1. amorphous InGaZnO4 (cooled at 270 K/ps), O atom (bonded to 2 Ga and 1 Zn; 3.64 Å from the defect) at an O vacancy holding one H (charge +1; as H on metal; the missing O was bonded to 1 In, 1 Ga and 1 Zn; nearest metals Ga at 2.0 Å, In at 2.1 Å, Zn at 2.7 Å, In at 3.1 Å and Ga at 3.4 Å): r2SCAN (remark: such values missed their lab check; a learned potential made the glass) C_Q(¹⁷O) 5.41 MHz, EFG tensor asymmetry 0.65